Compound  System  Functional  Remark  Result
indium zinc oxide (amorphous, 2 In per 1 Zn)  Zn atom (neighbours O at 1.96, 1.96 and 2.00 Å; H at 1.71 Å; nearest metal Zn at 3.05 Å; 1.71 Å from the defect) at an O vacancy holding two H (charge 0; as two H on metals; the missing O was bonded to 2 In and 2 Zn; nearest metals Zn at 2.1 Å, In at 2.3 Å, In at 2.5 Å, In at 3.0 Å and Zn at 3.3 Å)  LAK ΔSCF on r2SCAN geometries  not checked against measurements; a learned potential made the glass; includes a lasting rearrangement of the glass  core-level Zn 2p binding-energy shift (relative to its element's mean in the defect-free film) 0.16 eV
the reaction CH3CH2OH* → CH3CH2O* + H* on Mo(110) precovered with 3.6 PF3 per nm²  1.12 nm² cell  RPBE//rev-vdW-DF2  any barrier to entering the layer is left out  energy of the transition state relative to the gas-phase reactant 0.04 eV